SrCu2SiS4 [I-42m]
functional: r²SCAN
bulk modulus B0: 65 GPa